{"compound": "gaseous AlHEt⁻", "system": "anion of: ethylhydridoaluminium", "method": "ωB97M-V//ωB97X-D3(BJ)", "GS spin multiplicity": 1}
{"compound": "gaseous MoFCl", "system": "name: chlorofluoromolybdenum", "method": "ωB97M-V//ωB97X-D3(BJ)", "GS spin multiplicity": 5}
{"compound": "gaseous NiCl2(SMe2)⁻", "system": "anion of: dichloro(dimethyl sulfide)nickel", "method": "ωB97M-V//ωB97X-D3(BJ)", "GS spin multiplicity": 2}
{"compound": "gaseous IrCl3", "method": "ωB97M-V//PBE0-D3(BJ)", "multiplicity of the most stable spin state": 3}
{"compound": "gaseous ZrMeF⁻", "system": "anion of: fluoro(methyl)zirconium", "method": "ωB97M-V//ωB97X-D3(BJ)", "GS spin multiplicity": 2}
{"compound": "gaseous Ag(allyl)", "method": "ωB97M-V//PBE0-D3(BJ)", "multiplicity of the most stable spin state": 1}
{"compound": "gaseous Ga(NEtMe)2⁺", "system": "cation of: bis(ethylmethylamido)gallium", "method": "ωB97M-V//ωB97X-D3(BJ)", "GS spin multiplicity": 1}
{"compound": "gaseous Ni(N2)", "system": "name: (dinitrogen)nickel", "method": "ωB97M-V//ωB97X-D3(BJ)", "GS spin multiplicity": 1}
{"compound": "gaseous CuI2⁺", "system": "cation of: copper diiodide", "method": "ωB97M-V//ωB97X-D3(BJ)", "remark": "a ground state's spin is unsure", "GS spin multiplicity": 3}
{"compound": "gaseous CrS2", "system": "name: chromium disulfide", "method": "ωB97M-V//ωB97X-D3(BJ)", "remark": "spin-contaminated", "GS spin multiplicity": 3}
{"compound": "gaseous NiPr2⁺", "system": "rearranged, cation of: diisopropylaminyl radical", "method": "ωB97M-V//ωB97X-D3(BJ)", "GS spin multiplicity": 1}
{"compound": "gaseous CoCl2(tmeda)⁺", "system": "cation of: dichloro(tetramethylethylenediamine)cobalt", "method": "ωB97M-V//ωB97X-D3(BJ)", "GS spin multiplicity": 5}
{"compound": "gaseous AsS⁻", "system": "anion of: arsenic monosulfide", "method": "ωB97M-V//ωB97X-D3(BJ)", "GS spin multiplicity": 3}
{"compound": "gaseous MoCp2Me⁻", "system": "anion of: bis(cyclopentadienyl)(methyl)molybdenum", "method": "ωB97M-V//ωB97X-D3(BJ)", "GS spin multiplicity": 1}
{"compound": "gaseous TiCl2(NMe2)⁺", "system": "cation of: dichloro(dimethylamido)titanium", "method": "ωB97M-V//ωB97X-D3(BJ)", "GS spin multiplicity": 1}
{"compound": "gaseous Mo(iPrCp)2⁺", "system": "cation of: bis(isopropylcyclopentadienyl)molybdenum", "method": "ωB97M-V//ωB97X-D3(BJ)", "GS spin multiplicity": 4}
{"compound": "gaseous Rh(NH2)2", "system": "name: diamidorhodium", "method": "ωB97M-V//ωB97X-D3(BJ)", "GS spin multiplicity": 2}
{"compound": "gaseous Si(NH2)⁻", "system": "anion of: amidosilicon", "method": "ωB97M-V//ωB97X-D3(BJ)", "remark": "a ground state's spin is unsure; the ion is at best metastable", "GS spin multiplicity": 3}
{"compound": "gaseous TaOBr2⁻", "system": "anion of: dibromooxotantalum", "method": "ωB97M-V//ωB97X-D3(BJ)", "GS spin multiplicity": 1}
{"compound": "gaseous PtBr3⁺", "system": "cation of: platinum tribromide", "method": "ωB97M-V//ωB97X-D3(BJ)", "GS spin multiplicity": 1}
{"compound": "gaseous LaMe2⁺", "system": "cation of: dimethyllanthanum", "method": "ωB97M-V//ωB97X-D3(BJ)", "GS spin multiplicity": 1}
{"compound": "gaseous Pb(OH)3⁺", "system": "cation of: trihydroxolead", "method": "ωB97M-V//ωB97X-D3(BJ)", "GS spin multiplicity": 1}
{"compound": "gaseous VS⁻", "system": "anion of: vanadium monosulfide", "method": "ωB97M-V//ωB97X-D3(BJ)", "remark": "a ground state's spin is unsure; spin-contaminated", "GS spin multiplicity": 3}
{"compound": "gaseous ReF2", "system": "name: rhenium difluoride", "method": "ωB97M-V//ωB97X-D3(BJ)", "GS spin multiplicity": 6}
{"compound": "gaseous SiHBrI⁺", "system": "cation of: bromoiodosilyl radical", "method": "ωB97M-V//ωB97X-D3(BJ)", "GS spin multiplicity": 1}
{"compound": "gaseous VOF", "system": "name: fluorooxovanadium", "method": "ωB97M-V//ωB97X-D3(BJ)", "GS spin multiplicity": 3}
{"compound": "gaseous ZrI⁺", "system": "cation of: zirconium monoiodide", "method": "ωB97M-V//ωB97X-D3(BJ)", "GS spin multiplicity": 3}
{"compound": "gaseous Ti(NH2)3⁺", "system": "cation of: triamidotitanium", "method": "ωB97M-V//ωB97X-D3(BJ)", "GS spin multiplicity": 1}
{"compound": "gaseous HfH2", "system": "name: hafnium dihydride", "method": "ωB97M-V//ωB97X-D3(BJ)", "remark": "spin-contaminated", "GS spin multiplicity": 1}
{"compound": "gaseous BMe(OtBu)⁻", "system": "anion of: (tert-butoxo)(methyl)boron", "method": "ωB97M-V//ωB97X-D3(BJ)", "GS spin multiplicity": 1}
{"compound": "gaseous HfCl⁻", "system": "anion of: hafnium monochloride", "method": "ωB97M-V//ωB97X-D3(BJ)", "GS spin multiplicity": 3}
{"compound": "gaseous ZrCpBr", "system": "name: bromo(cyclopentadienyl)zirconium", "method": "ωB97M-V//ωB97X-D3(BJ)", "GS spin multiplicity": 3}